With HSE06 hybrid DFT, we obtain for cubic perovskite barium germanate (at a pressure of 8 GPa) a calculated Eg^dir of 1.019 eV.
Calculations on MgZn2Te3 [P3m1] (at a pressure of 2 GPa) with HSE06@PBE yield a calculated Eg^dir of 2.234 eV.
Calculations on WO3 [P4/nmm] (-3% biaxial strain in the (110) plane) with HSE06@PBE yield a calculated Eg^dir of 2.230 eV. Experimentally, unstrained WO3 (P21/c) has a smallest direct gap of 3.5 eV (direct optical gap, photoelectrochemical).
Calculations on PbGeP2 [P3m1] (constrained to the PbSiP2 lattice) with B3PW91 (remark: doubtful: the step to a band edge, which was taken from another method's bands, may not hold here) yield a calculated Eg^dir of 1.448 eV.
With HSE06@PBE, we obtain for Sr2BiNbO6 [Amm2] a calculated Eg^dir of 4.800 eV.
With GW (G0W0 from PBE), we obtain for wurtzite aluminum antimonide [P63mc] ((11-20) in-plane biaxial strain of +2.4%) a calculated Eg^dir of 1.301 eV. Experimentally, unstrained AlSb (phase not stated) has a smallest direct gap of 2.3 eV (298 K, at zone centre).
Calculations on BiSb2Te3 [P3m1] with PBE+D3(BJ) (remark: doubtful: the gap is so narrow that the bands may be crossed or inverted) yield a calculated Eg^dir of 0.096 eV.
Calculations on tetragonal lead titanate [P4mm] ((110) in-plane biaxial strain of -2%) with GW (G0W0 from PBE) yield a calculated Eg^dir of 3.703 eV.